Computed values

formula; space group; theory; result
NbP2S8; P-4n2; r²SCAN; "refractive index for light polarized perpendicular to the c axis 2.323; n (E ∥ c) 1.954"
YAs3O9; Cc; r²SCAN; "refractive index for light polarized at θ = 22° from z and φ = 0° from x 1.647; index of refraction for b-polarized light 1.665; refractive index for light polarized at θ = 68° from z and φ = 180° from x 1.681"
tetragonal silver cadmium gallium telluride AgCd₂GaTe₄; I4̄2m, #121; r²SCAN and r²SCAN+rVV10; "refractive index for light polarized perpendicular to the c axis 2.918; n (E ∥ c) 2.913"
C8H10K4O13; C2; r²SCAN; "refractive index for light polarized at θ = 21° from z and φ = 0° from x 1.508; refractive index for light polarized at θ = 69° from z and φ = 180° from x 1.548; index of refraction for b-polarized light 1.551"
orthorhombic KNaGeO₃; Pna2₁, #33; r²SCAN; "refractive index for polarisation parallel to the a-axis 1.633; index of refraction for b-polarized light 1.645; n (E ∥ c) 1.645"
tetragonal B₂CS; I4̄2d, #122; r²SCAN; "refractive index for light polarized perpendicular to the c axis 2.765; n (E ∥ c) 2.647"
tetragonal strontium tin sulfide Sr₄SnS₅; I4, #79; r²SCAN and r²SCAN+rVV10; "refractive index for light polarized perpendicular to the c axis 2.300; n (E ∥ c) 2.382"
orthorhombic YVO₂(SeO₃)₂; Aem2, #39; r²SCAN; "refractive index for polarisation parallel to the a-axis 2.028; index of refraction for b-polarized light 2.478; n (E ∥ c) 1.926"